Computed values

We ran r2SCAN on an O atom (bonded to 1 In, 1 Ga and 1 Zn; 3.72 Å from the defect) at interstitial H (charge -1; as H on metal; nearest metals Zn at 1.7 Å, Zn at 1.8 Å, Ga at 3.3 Å, In at 3.5 Å and In at 3.6 Å) in low-density amorphous InGaZnO4 (5.24 g/cm³) (remark: such values missed their lab check; a learned potential made the glass; usually not the lowest form at this charge; includes a lasting rearrangement of the glass) and found that its ¹⁷O quadrupolar coupling constant C_Q is 4.36 MHz and its quadrupolar asymmetry is 0.74.
We ran HSE06 on r2SCAN geometries on an O atom (bonded to 2 In and 2 Zn; 3.57 Å from the defect) at an O vacancy holding one H (charge -1; as H on metal; the missing O was bonded to 1 In, 1 Ga and 2 Zn; nearest metals In at 1.4 Å, In at 2.1 Å, In at 2.1 Å, Zn at 3.0 Å and Ga at 3.4 Å) in In-Ga-Zn oxide (amorphous, 4:2:3 metal atomic ratio) (remark: such values missed their lab check; a learned potential made the glass; metals trap two of the electrons, and in HSE06 such forms are almost never as stable as charge +1) and found that its ¹⁷O quadrupolar coupling constant C_Q is -3.41 MHz.
We ran HSE06 on r2SCAN geometries on an O atom (bonded to 2 In, 1 Ga and 1 Zn; 3.42 Å from the defect) at an O vacancy holding one H (charge +1; as H on metal; the missing O was bonded to 1 In and 3 Zn; nearest metals Zn at 2.0 Å, Zn at 2.1 Å, Zn at 2.4 Å, In at 2.5 Å and In at 3.0 Å) in In-Ga-Zn oxide (amorphous, 3:1:1 metal atomic ratio) (remark: such values missed their lab check; a learned potential made the glass) and found that its ¹⁷O quadrupolar coupling constant C_Q is 2.51 MHz.
We ran HSE06 on r2SCAN geometries on an O atom (bonded to 2 In and 2 Zn; 3.07 Å from the defect) at an O vacancy (charge 0; the missing O was bonded to 2 In and 1 Zn; nearest metals Zn at 1.7 Å, In at 1.7 Å, In at 2.1 Å, In at 3.2 Å and In at 3.4 Å) in amorphous indium-zinc oxide (1:1 In:Zn) (remark: such values missed their lab check; a learned potential made the glass) and found that its ¹⁷O quadrupolar coupling constant C_Q is -2.33 MHz.
When an O atom (bonded to 2 Ga and 1 Zn; 3.39 Å from the defect) at an O vacancy holding one H (charge -1; as H on metal; the missing O was bonded to 2 Ga and 1 Zn; nearest metals Ga at 1.6 Å, Ga at 1.7 Å, Zn at 2.1 Å, Zn at 2.6 Å and Zn at 3.5 Å) in amorphous gallium-zinc oxide (1:2 Ga:Zn) is calculated with r2SCAN (remark: such values missed their lab check; a learned potential made the glass; metals trap two of the electrons, and in HSE06 such forms are almost never as stable as charge +1), the ¹⁷O quadrupolar coupling constant C_Q is 5.36 MHz and the quadrupolar asymmetry is 0.70.
We ran LAK on r2SCAN geometries on an O atom (of a hydroxyl; neighbours Ga at 1.87 Å (which has 4 O), Ga at 2.05 Å (5 O); H at 0.997 Å; 1.0 Å from the defect) at interstitial H (charge +1; as a hydroxyl; nearest metals Ga at 2.2 Å, Ga at 2.5 Å, Ga at 2.7 Å, In at 2.8 Å and Ga at 3.3 Å) in amorphous In-Ga-Zn oxide (In:Ga:Zn = 2:2:1) (remark: such values missed their lab check; a learned potential made the glass; the sign means little, as η is near 1) and found that its ¹⁷O quadrupolar coupling constant C_Q is 4.81 MHz and its quadrupolar asymmetry is 0.99.
We ran LAK on r2SCAN geometries on an O atom (bonded to 3 Ga; 3.02 Å from the defect) at interstitial H (charge +1; as a hydroxyl; nearest metals Ga at 2.5 Å, Ga at 2.7 Å, Ga at 2.8 Å, Ga at 2.8 Å and Ga at 2.8 Å) in amorphous Ga2O3 (remark: such values missed their lab check; a learned potential made the glass) and found that its ¹⁷O quadrupolar coupling constant C_Q is 5.26 MHz.
When an O atom (bonded to 1 In and 3 Zn; 3.55 Å from the defect) at an O vacancy (charge 0; the missing O was bonded to 3 In and 2 Zn; nearest metals In at 1.5 Å, Zn at 2.2 Å, Zn at 2.3 Å, In at 2.6 Å and In at 2.6 Å) in amorphous In-Zn oxide (In:Zn = 1:5) is calculated with LAK on r2SCAN geometries (remark: such values missed their lab check; a learned potential made the glass), the ¹⁷O quadrupolar coupling constant C_Q is 1.74 MHz.
We ran r2SCAN on an O atom (bonded to 3 In and 1 Ga; to 2 In and 1 Ga without the defect; 3.30 Å from the defect) at interstitial H (charge -1; as a hydroxyl; nearest metals In at 2.6 Å, In at 2.7 Å, In at 2.7 Å, Zn at 2.8 Å and Ga at 2.9 Å) in In-Ga-Zn oxide (amorphous, 5:1:6 metal atomic ratio) (remark: such values missed their lab check; a learned potential made the glass; metals trap two of the electrons, and in HSE06 such forms are almost never as stable as charge +1; includes a lasting rearrangement of the glass) and found that its ¹⁷O quadrupolar coupling constant C_Q is 2.20 MHz and its quadrupolar asymmetry is 0.35.
We ran LAK on r2SCAN geometries on an O atom (bonded to 2 Ga and 1 Zn; 3.67 Å from the defect) at interstitial H (charge +1; as a hydroxyl; nearest metals Ga at 2.4 Å, Zn at 2.5 Å, Ga at 2.7 Å, Ga at 2.8 Å and Zn at 2.8 Å) in amorphous gallium-zinc oxide (2:1 Ga:Zn) (remark: such values missed their lab check; a learned potential made the glass; the sign means little, as η is near 1) and found that its ¹⁷O quadrupolar coupling constant C_Q is -5.12 MHz.
When an O atom (bonded to 2 In and 1 Ga; 3.80 Å from the defect) at an O vacancy holding one H (charge -1; as H on metal; the missing O was bonded to 2 In and 2 Zn; nearest metals In at 1.3 Å, In at 1.7 Å, In at 2.8 Å, Zn at 3.8 Å and Ga at 3.8 Å) in In-Ga-Zn oxide (amorphous, 3:1:2 metal atomic ratio) is calculated with HSE06 on r2SCAN geometries (remark: such values missed their lab check; a learned potential made the glass; metals trap two of the electrons, and in HSE06 such forms are almost never as stable as charge +1), the ¹⁷O quadrupolar coupling constant C_Q is 5.01 MHz.
We ran r2SCAN with semicore states on an O atom (bonded to 3 In and 1 Zn at 1.98 to 2.22 Å) in amorphous indium-zinc oxide (2:1 In:Zn) (defect-free quenched configuration #2) (remark: such values missed their lab check; a learned potential made the glass) and found that its ¹⁷O quadrupolar coupling constant C_Q is -1.72 MHz.
We ran r2SCAN on an O atom (bonded to 3 In at 2.07 to 2.12 Å) in In-Ga-Zn oxide (amorphous, 2:1:1 metal atomic ratio) (defect-free quenched configuration #3) (remark: such values missed their lab check; a learned potential made the glass) and found that its ¹⁷O quadrupolar coupling constant C_Q is 2.83 MHz and its quadrupolar asymmetry is 0.26.
When an O atom (bonded to 3 In and 1 Ga at 1.93 to 2.29 Å) (the lower in coupling of 2 such) in amorphous In-Ga oxide (In:Ga = 2:1) (defect-free, quenched sample 2) is calculated with HSE06 on r2SCAN geometries (remark: such values missed their lab check; a learned potential made the glass), the ¹⁷O quadrupolar coupling constant C_Q is 1.45 MHz.
When an O atom (bonded to 4 In; 2.94 Å from the defect) at an O vacancy (charge 0; the missing O was bonded to 2 In and 2 Ga; nearest metals Ga at 1.8 Å, In at 1.9 Å, Ga at 2.2 Å, In at 2.7 Å and Ga at 3.3 Å) in amorphous In-Ga oxide (In:Ga = 3:1) is calculated with r2SCAN (remark: such values missed their lab check; a learned potential made the glass; it may ionize in a larger cell), the ¹⁷O quadrupolar coupling constant C_Q is 1.63 MHz and the quadrupolar asymmetry is 0.37.
When an O atom (bonded to 4 In at 2.12 to 2.28 Å) in am-In2O3 (defect-free quenched configuration #4) is calculated with LAK on r2SCAN geometries (remark: such values missed their lab check; a learned potential made the glass), the ¹⁷O quadrupolar coupling constant C_Q is -2.91 MHz.